Q: What does rev-vdW-DF2 give for an ordered monolayer of the thiol C10H5F17S (R-SH → RS* + H*, R = 1H,1H,2H,2H-perfluorodecyl, H* on a surface anion) on bare rutile GeO2(110) (2.8 molecules per nm², 1 per cell) (remark: not checked against measurements; sensitive to the slab's thickness)?
A: The reaction energy per molecule relative to the uncoated surface and gas-phase molecules (negative = favorable) is -2.18 eV and the energy change per unit area on reaction of the gas with the uncoated surface (negative if energy is released) is -6.1 eV/nm².

Task: estimate the BEEF-vdW on rev-vdW-DF2 geometries result for an ordered monolayer of the amine C6H7N (R-NH2 → RNH2*, R = phenyl) on clean (-111) surface of monoclinic ZrO₂ (2.25 molecules per nm², 1 per cell) (remark: not checked against measurements).
Answer: reaction energy per molecule relative to the uncoated surface and gas-phase molecules (negative = favorable) -1.15 eV

Q: What does r2SCAN+rVV10 on rev-vdW-DF2 geometries give for an ordered monolayer of the alkyne C6H10 (R-C≡CH → RCC* + ½ H2, R = butyl) on clean platinum (111) surface (3.75 molecules per nm², 1 per cell) (remark: not checked against measurements)?
A: The reaction energy per molecule relative to the uncoated surface and gas-phase molecules (negative = favorable) is -1.79 eV and the work function Φ of the uncoated substrate is 5.85 eV.

Q: What does BEEF-vdW on rev-vdW-DF2 geometries give for an ordered monolayer of the phosphonic acid C10H6F17O3P (R-PO(OH)2 → RPO3H* + H*, R = 1H,1H,2H,2H-perfluorodecyl, H* on a surface anion) on bare AlN(10-10) surface (2.59 molecules per nm², 2 per cell) (remark: not checked against measurements; protons moved, so the layer isn't quite the equation's product)?
A: The reaction energy per molecule relative to the uncoated surface and gas-phase molecules (negative = favorable) is -6.90 eV.

Q: What does optB88-vdW on rev-vdW-DF2 geometries give for an ordered monolayer of the carboxylic acid C9H18O2 (R-COOH → RCOO* + H*, R = octyl, H* on a surface anion) on clean rutile SnO₂ (110) surface (2.33 molecules per nm², 1 per cell) (remark: not checked against measurements; sensitive to the slab's thickness)?
A: The reaction energy per molecule relative to the uncoated surface and gas-phase molecules (negative = favorable) is -3.37 eV.

Task: estimate the optB88-vdW on rev-vdW-DF2 geometries result for an ordered monolayer of the thiol C10H5F17S (R-SH → RS* + H*, R = 1H,1H,2H,2H-perfluorodecyl, H* on a surface anion) on clean (1-102) facet of α-phase Al₂O₃ (2.74 molecules per nm², 2 per cell) (remark: not checked against measurements).
Answer: reaction energy per molecule relative to the uncoated surface and gas-phase molecules (negative = favorable) -2.70 eV

Task: estimate the rev-vdW-DF2 result for an ordered monolayer of the phosphonic acid C11H26NO3P (R-PO(OH)2 → RPO3H* + ½ H2, R = 11-aminoundecyl) on bare Au(111) (3.43 molecules per nm², 1 per cell) (remark: not checked against measurements; without the herringbone reconstruction).
Answer: reaction energy per molecule relative to the uncoated surface and gas-phase molecules (negative = favorable) -1.35 eV, energy change per unit area on reaction of the gas with the uncoated surface (negative if energy is released) -4.6 eV/nm² and work function Φ of the uncoated substrate 5.46 eV

Q: What does r2SCAN+rVV10 on rev-vdW-DF2 geometries give for an ordered monolayer of the phosphonic acid C18H39O3P (R-PO(OH)2 → RPO3H* + ½ H2, R = octadecyl) on clean titanium (0001) surface (3.37 molecules per nm², 1 per cell) (remark: not checked against measurements; r2SCAN+rVV10's magnetism here may be an artefact; a packing with broken molecules is lower, so the layer may not last; without spin, though the layer may be magnetic)?
A: The reaction energy per molecule relative to the uncoated surface and gas-phase molecules (negative = favorable) is -5.60 eV.

Q: What does r2SCAN+rVV10 on rev-vdW-DF2 geometries give for an ordered monolayer of the alcohol C10H5F17O (R-OH → RO* + H*, R = 1H,1H,2H,2H-perfluorodecyl, H* on a surface anion) on bare tetragonal SrTiO3(001), SrO-ended (3.3 molecules per nm², 1 per cell) (remark: not checked against measurements)?
A: The reaction energy per molecule relative to the uncoated surface and gas-phase molecules (negative = favorable) is -2.26 eV.

Task: estimate the rev-vdW-DF2 result for an ordered monolayer of the thiol C8H18S (R-SH → RS* + ½ H2, R = octyl) on bare TiC(100) surface (5.36 molecules per nm², 1 per cell) (remark: not checked against measurements).
Answer: reaction energy per molecule relative to the uncoated surface and gas-phase molecules (negative = favorable) -1.28 eV, energy change per unit area on reaction of the gas with the uncoated surface (negative if energy is released) -6.9 eV/nm² and work function Φ of the uncoated substrate 4.69 eV

Q: What does optB88-vdW on rev-vdW-DF2 geometries give for an ordered monolayer of the thiol C6H5F9S (R-SH → RS* + ½ H2, R = 1H,1H,2H,2H-perfluorohexyl) on bare TiN(100) surface (3.2 molecules per nm², 2 per cell) (remark: not checked against measurements)?
A: The reaction energy per molecule relative to the uncoated surface and gas-phase molecules (negative = favorable) is -1.96 eV.

Q: What does rev-vdW-DF2 give for an ordered monolayer of the amine C10H6F17N (R-NH2 → RNH2*, R = 1H,1H,2H,2H-perfluorodecyl) on clean palladium (111) surface (2.54 molecules per nm², 1 per cell) (remark: not checked against measurements; r2SCAN+rVV10's magnetism here may be an artefact)?
A: The reaction energy per molecule relative to the uncoated surface and gas-phase molecules (negative = favorable) is -1.79 eV, the energy change per unit area on reaction of the gas with the uncoated surface (negative if energy is released) is -4.5 eV/nm² and the work function Φ of the uncoated substrate is 5.57 eV.

Q: What does r2SCAN+rVV10 on rev-vdW-DF2 geometries give for an ordered monolayer of the sulfonic acid C4H10O3S (R-SO3H → RSO3* + ½ H2, R = butyl) on clean tantalum (110) surface (4.35 molecules per nm², 1 per cell) (remark: not checked against measurements)?
A: The reaction energy per molecule relative to the uncoated surface and gas-phase molecules (negative = favorable) is -2.98 eV and the work function Φ of the uncoated substrate is 5.01 eV.

Task: estimate the rev-vdW-DF2 result for an ordered monolayer of the phosphonic acid C11H23O3P (R-PO(OH)2 → RPO3H* + ½ H2, R = undec-10-enyl) on clean iridium (111) surface (4.49 molecules per nm², 2 per cell) (remark: not checked against measurements; a thicker slab probably binds a little more strongly).
Answer: reaction energy per molecule relative to the uncoated surface and gas-phase molecules (negative = favorable) -2.06 eV and energy change per unit area on reaction of the gas with the uncoated surface (negative if energy is released) -9.3 eV/nm²

Q: What does optB88-vdW on rev-vdW-DF2 geometries give for an ordered monolayer of the amine C12H27N (R-NH2 → RNH2*, R = dodecyl) on clean ruthenium (10-10) surface (4.36 molecules per nm², 1 per cell) (remark: not checked against measurements)?
A: The reaction energy per molecule relative to the uncoated surface and gas-phase molecules (negative = favorable) is -2.58 eV.

Q: What does rev-vdW-DF2 give for an ordered monolayer of the phosphonic acid C11H26NO3P (R-PO(OH)2 → RPO3H* + ½ H2, R = 11-aminoundecyl) on bare NiAl(110) surface (4.33 molecules per nm², 1 per cell) (remark: not checked against measurements)?
A: The reaction energy per molecule relative to the uncoated surface and gas-phase molecules (negative = favorable) is -3.28 eV, the energy change per unit area on reaction of the gas with the uncoated surface (negative if energy is released) is -14.2 eV/nm² and the work function Φ of the uncoated substrate is 4.95 eV.